Simulation summary

HSE06 predicts that yttrium zinc scandium oxide (YZnScO4) in R3m, No. 160 has an atomic volume of 13.2 Å3/atom.
r²SCAN gives scandium niobium oxide (ScNbO4) in Pnc2, No. 30 (spin-restricted) an atomic volume of 11.7 Å3/atom.
rev-vdW-DF2 predicts that titanium bromide (Ti2Br) in P-3m1, No. 164 has a total magnetic moment per atom of 0.00 μB per atom.
HSE06 gives rubidium tantalum sulfide (RbTaS3) in P6_3mc, No. 186 a calculated smallest valence-to-conduction band separation at the same k-point of 0.96 eV.
HSE06 gives lutetium hafnium oxide (Lu2Hf5O13) in P1, No. 1 a calculated smallest valence-to-conduction band separation at the same k-point of 6.24 eV, a mass density of 10.27 g/cm³ and an energy relative to competing phases of 23 meV per atom.
the RPA on the volume (on PBEsol's orbitals) gives Li5BO4 in Cmcm, No. 63 a RPA equilibrium volume of 8.03 Å3/atom.
r²SCAN gives uranium vanadium selenide (UVSe3) in Pnma, No. 62 a mass density of 7.72 g/cm³ and a crystal binding energy relative to isolated atoms of 4.95 eV/atom.
r2SCAN+rVV10 predicts that potassium magnesium indium antimonide (KMgInSb2) in P3m1, No. 156 has an atomic volume of 32.5 Å3/atom.
r²SCAN predicts that SnRuSe in Pmn21 has a G-modulus of 79.9 GPa and a Young's modulus (Y) of 197 GPa.
r²SCAN gives cerium osmium boride (CeOs5B3) in Pm, No. 6 a mass density of 15.71 g/cm³, an energy relative to competing phases of 244 meV per atom, a crystal binding energy relative to isolated atoms of 7.15 eV/atom and a DOS(EF) of 0.67 per eV per atom.
r²SCAN gives LiMnAuAl intermetallic in F-43m, No. 216 an atomic volume of 14.8 Å3/atom.
Measurements on PdSb2 (Pa-3) find a density of 8.625 g/cm³ (pyrite, 298 K). GGA-PBE predicts that PdSb2 in Pa-3 has a mass density of 8.20 g/cm³, an energy relative to competing phases of -33 meV per atom, a crystal binding energy relative to isolated atoms of 3.37 eV/atom and a DOS(EF) of 0.34 per eV per atom.